DFT results

formula; symmetry; case; method; result
monoclinic SrMgB2O5; P21/c; -; r2SCAN, of the electrons alone, at long wavelengths; "optical anisotropy Δn 0.080; index of refraction (n) 1.662"
rhombohedral Co3AuSb12; R-3; -; HSE06 with spin-orbit coupling; "Eg (HSE06+SOC) 0.00 eV; E_inv (HSE06, negative for inverted bands) -0.02 eV"
cubic MnPd12Bi3; Im-3m; gap: HSE06, wavelength: 248, period: 100, width: 30, height: 150; Meep, on r2SCAN; "polarization extinction ratio (PER) of the wire grid at 248 nm 21.9 dB; WGP transmission T (λ = 248 nm) 44 %"
cubic Y4PtZn; F-43m; -; DFT-r2SCAN; formation energy per atom -0.61 eV atom⁻¹
Cd2ZnSe2S; Cmc21; -; AMSET without the carriers' screening of phonons (r2SCAN's bands fitted to HSE06's, with spin-orbit coupling); "relative contribution of polar optical phonons to electron scattering in the pure crystal at 600 K 96 %; best-to-worst-axis S²σ ratio at 600 K from AMSET, at the electron concentration that maximizes the best-axis S²σ 1.1; maximum n-type power factor along the best axis at 600 K (AMSET) 3.9 μW/(cm K²); electron conductivity σn at 600 K (10¹⁹ electrons/cm³, AMSET) 145 S/cm; μe (n = 10¹⁹ cm⁻³, 600 K, AMSET) 90 cm2/V·s"
trigonal GaSiO3; P-31m; -; DFT-r2SCAN; "mass per unit volume 4.24 g/cc; energy relative to competing phases 59 meV/atom; cohesion energy 5.67 eV atom⁻¹"
triclinic LaZr9O20; P1; -; r2SCAN, with HSE06's ε∞; "top of the phonon spectrum at Γ with the LO–TO correction applied 752 1/cm; maximum principal refractive index n_max 2.30"
tetragonal Ga2GeTe; I-42d; -; DFT-r2SCAN; average volume per atom 26.5 Å^3/atom